r2SCAN on HSE06 geometries predicts that Tc on Ga's site in InGaZnO4 (P2/m) (Ga and Zn ordered in rows, charge +3, spin 1/2, about Cs symmetry, nucleus: Zn with 4 O at 1.91 to 2.07 Å, 3.34 Å from the atom with the most spin, mean of 2 alike) has a CQ(⁶⁷Zn) of 14.9 MHz and a spin-up minus spin-down electron count in the atom's Voronoi cell of 0.001 electrons.
DD-PBE0 on HSE06 geometries gives Cu on Zn's site next to F on O's site in wurtzite ZnO (P63mc) (charge +1, spin 1/2, about Cs symmetry, nucleus: Zn with 4 O at 1.96 to 1.97 Å, 3.32 Å from the atom with the most spin, mean of 2 alike) a CQ(⁶⁷Zn) of 3.42 MHz and a spin-up minus spin-down electron count in the atom's Voronoi cell of 0.000 electrons.
DD-PBE0 on HSE06 geometries predicts that the Al(Si)–Zn(Si) complex in silicon (Si) (charge 0, spin 1/2, about Cs symmetry, nucleus: Zn with 3 Si at 2.32 to 2.39 Å and 1 Al at 2.88 Å, part of the defect, 2.39 Å from the atom with the most spin) (remark: the cell is far too small for this state) has a CQ(⁶⁷Zn) of 57.2 MHz and a spin-up minus spin-down electron count in the atom's Voronoi cell of 0.072 electrons.